DFT results

| Formula | Symmetry | System | Theory | Remark | Result |
|---|---|---|---|---|---|
| TiIr3 | P63/mmc | (10-11) face, 9.6 Å thick film | HSE06 hybrid DFT | - | mean density of states in a window of roughly ±0.2 eV centred on EF 0.461 states/eV per atom |
| Ti4AlGeN2 | P-6m2 | (11-20) face, 7.4 Å thick film | HSE06 hybrid DFT | - | mean density of states in a window of roughly ±0.2 eV centred on EF 0.373 states/eV per atom |
| MoSi2-type Ti2Pd | I4/mmm | - | r2SCAN meta-GGA | - | mean density of states in a window of roughly ±0.2 eV centred on EF 0.590 states/eV per atom; mean carrier speed at the Fermi energy 4.497 10⁵ m/s |
| Ta4WMo | P4/mmm | (110) surface, 6.8 Å film | HSE06 hybrid DFT | - | mean density of states in a window of roughly ±0.2 eV centred on EF 0.843 states/eV per atom |
| MgLaPdSi2 | I-4m2 | (100) face, 10.4 Å thick film | optB88-vdW | - | mean density of states in a window of roughly ±0.2 eV centred on EF 0.397 states/eV per atom |
| Mg3Y4Bi | R-3m | (11-20) face, 5.3 Å thick film | HSE06 hybrid DFT | - | mean density of states in a window of roughly ±0.2 eV centred on EF 0.822 states/eV per atom |
| ZrTiPd2 | P4/mmm | (110) surface, 10.8 Å film | GGA-PBEsol | - | mean density of states in a window of roughly ±0.2 eV centred on EF 1.079 states/eV per atom |
| Sc3Hf4Zr4 | Immm | (110) surface, 7.7 Å film | GGA-PBEsol | - | mean density of states in a window of roughly ±0.2 eV centred on EF 1.579 states/eV per atom |
| MnRuNiAl | F-43m | - | SOGGA | - | mean density of states in a window of roughly ±0.2 eV centred on EF 0.659 states/eV per atom; mean carrier speed at the Fermi energy 1.544 10⁵ m/s; electron spin polarization in an energy window around EF 76.79 %; maximum local spin moment 3.130 μB |
| RuCuZn2 | Fm-3m | (110) face, 6.2 Å thick film | N12 | doubtful: the average over energy may be far from the value at the Fermi level itself, and can even change the other way | mean density of states in a window of roughly ±0.2 eV centred on EF 0.700 states/eV per atom |
| MgAg2TeSe4 | Imma | (110) face, 8.3 Å thick film | HSE06 hybrid DFT | - | mean density of states in a window of roughly ±0.2 eV centred on EF 0.137 states/eV per atom |
| Fe5Ni6Ge | - | (001)-oriented film, thickness t ≈ 10 Å (ordered-cell indices), Co substitution at the outermost Fe sites | DFT-LDA | - | mean density of states in a window of roughly ±0.2 eV centred on EF 1.134 states/eV per atom; electron spin polarization in an energy window around EF -57.14 %; maximum local spin moment 2.467 μB |
| BaSrBiF2 | I4mm | - | GGA-PBEsol | - | mean density of states in a window of roughly ±0.2 eV centred on EF 0.165 states/eV per atom |
| AuAg2Sn | I-4m2 | (100) face, 6.5 Å thick film | GGA-PBEsol | - | mean density of states in a window of roughly ±0.2 eV centred on EF 0.361 states/eV per atom |
| TiIrCuAl | F-43m | (110) surface, 6.4 Å film | r2SCAN+D3(BJ)-ATM | - | mean density of states in a window of roughly ±0.2 eV centred on EF 0.711 states/eV per atom |
| Rh2PdSi2 | P4/mbm | (100) face, 13.8 Å thick film | HSE06 hybrid DFT | - | mean density of states in a window of roughly ±0.2 eV centred on EF 0.374 states/eV per atom |
| Hf2TaSe6 | R-3 | 2D form, N = 4 layers | HSEsol | - | mean density of states in a window of roughly ±0.2 eV centred on EF 0.341 states/eV per atom |
| MnAgAl2 | P4/mmm | (110) face, 5.9 Å thick film | HSE06 hybrid DFT | doubtful | mean density of states in a window of roughly ±0.2 eV centred on EF 0.378 states/eV per atom; electron spin polarization in an energy window around EF -41.02 % |
| Co2PtNi3Al6 | - | (100)-oriented film, ~12 Å thick ({102} of the parent tetragonal lattice), outermost Co replaced by Ru | HSE12 | - | mean density of states in a window of roughly ±0.2 eV centred on EF 0.218 states/eV per atom; electron spin polarization in an energy window around EF 17.10 %; maximum local spin moment 1.472 μB |
| Sc2Ag3Ga2 | Cmmm | (100) face, 10.3 Å thick film | HSE06 hybrid DFT | - | mean density of states in a window of roughly ±0.2 eV centred on EF 0.459 states/eV per atom |
| LaPdGe2 | - | (001) film, about 9 Å thick, with Lu for the outermost La | HSE06 hybrid DFT | - | mean density of states in a window of roughly ±0.2 eV centred on EF 0.375 states/eV per atom |
| PdAu2Sn6 | C2/m | (100) face, 5.0 Å thick film | GGA-PBEsol | - | mean density of states in a window of roughly ±0.2 eV centred on EF 0.505 states/eV per atom |
| Fe5Co3PtNi | P4mm | (110) face, 5.8 Å thick film | HSEsol | - | mean density of states in a window of roughly ±0.2 eV centred on EF 0.234 states/eV per atom; electron spin polarization in an energy window around EF 23.90 %; maximum local spin moment 3.497 μB |
| Sc2Ir6B | Fm-3m | (111) face, 9.2 Å thick film | GGA-PBEsol | - | mean density of states in a window of roughly ±0.2 eV centred on EF 0.874 states/eV per atom |
| V11Mo | Immm | (001) face, 12.6 Å thick film | vdW-DF3-opt2 | - | mean density of states in a window of roughly ±0.2 eV centred on EF 1.583 states/eV per atom |
| Cr2AgS4 | C2/m | (001) face, 15.8 Å thick film | r2SCAN meta-GGA | - | mean density of states in a window of roughly ±0.2 eV centred on EF 0.258 states/eV per atom; electron spin polarization in an energy window around EF 95.70 %; maximum local spin moment 2.941 μB |
| NbW4Mo | Cmm2 | (010) face, 13.4 Å thick film | GGA-PBEsol | - | mean density of states in a window of roughly ±0.2 eV centred on EF 0.627 states/eV per atom |
| BaCo2N2 | I4/mcm | - | r2SCAN meta-GGA | - | mean density of states in a window of roughly ±0.2 eV centred on EF 0.189 states/eV per atom |
| Ta8Nb5 | P-1 | (100) face, 15.7 Å thick film | HSE03 | - | mean density of states in a window of roughly ±0.2 eV centred on EF 1.070 states/eV per atom |
| Ni2AuSn4 | R-3m | (11-20) face, 4.2 Å thick film | r2SCAN+rVV10 | doubtful | mean density of states in a window of roughly ±0.2 eV centred on EF 0.489 states/eV per atom |
| La5YAg4 | P4/mmm | (101) face, 11.0 Å thick film | r2SCAN meta-GGA | - | mean density of states in a window of roughly ±0.2 eV centred on EF 1.114 states/eV per atom |
| TaNbN | P-3m1 | (10-10) face, 10.7 Å thick film | GGA-PBEsol | - | mean density of states in a window of roughly ±0.2 eV centred on EF 0.653 states/eV per atom |